Simulation summary

TaW₃S₂Se₆ in P6̄m2, No. 187
functional: r2SCAN+D3(BJ)
calculated energy band gap: 0.00 eV

MgHfO₃ in P4mm, No. 99
functional: WC
remark: doubtful
directionally averaged hole effective mass (harmonic mean): 1.728 m_0

VCoFe in P4/nmm, No. 129
functional: DFT (LDA)
heat of formation: -0.13 eV atom⁻¹

Sc₅AgS₈ in F4̄3m, No. 216
functional: DFT (PBEsol)
directionally averaged hole effective mass (harmonic mean): 0.807 m_0
G_Hill: 20.45 GPa
modulus of elasticity (Hill average): 56.45 GPa
elastic stiffness constant C11: 96.59 GPa
elastic stiffness constant C12: 69.34 GPa

MgCdZnS₃ in P6₃mc, No. 186
functional: HSE12
conduction-band effective mass: 0.21 m_0

Ni3Si in Fm-3m
functional: hybrid DFT (HSE06)
electronic density of states near the Fermi level (within about 0.2 eV): 0.429 states/eV per atom
mean Fermi speed: 7.181 10⁵ m/s

MgCdSTe in Amm2
functional: WC
electronic density of states near the Fermi level (within about 0.2 eV): 0.148 states/eV per atom

InGeTe₃ in P3̄1m, No. 162, ε_biax = -0.5% in the (0001) plane
functional: r2SCAN+rVV10
lattice strain Δd/d_0 of the (0001) planes: 0.381 %

CoReS₄ in Cmmm, No. 65
functional: DFT (r2SCAN)
heat of formation: -0.26 eV atom⁻¹

Cs₂RbVF₆ in P1̄, No. 2
functional: PBE+U
total magnetic moment per atom: 0.20 μB/atom

C₈H₆S₂ in P2₁/c, No. 14
functional: HSE06+D3
conduction-band effective mass: 2.62 m_0

InAl₇N₂P₆ in Pmm2, No. 25, +1.2% axial strain in the [010] direction
functional: DFT (r2SCAN)
longest Al bond length in the first coordination shell: 2.405 Å
average transverse strain: -0.345 %

WTa₅Ti₂ in P4̄m2, No. 115
functional: DFT (PBEsol)
elastic stiffness constant C33: 293.4 GPa
elastic stiffness constant C44: 47.33 GPa
polycrystalline Poisson's ratio ν (Hill average): 0.368
polycrystalline longitudinal sound velocity: 4.410 km s⁻¹
polycrystalline shear wave velocity: 2.017 km s⁻¹
Debye temperature from elastic constants: 261.7 K

CSe₂ in Pnma, No. 62
functional: r2SCAN+rVV10
heat of formation: 0.68 eV atom⁻¹

TlHgNO₃Cl₂ in P6₃/mmc, No. 194
functional: LAK
calculated energy band gap: 3.61 eV

MoGa2 in P6222, -1.5% biaxial strain in the (0001) plane
functional: PET-OMat-S (machine-learned potential)
mean atomic volume: 17.6 Å³/atom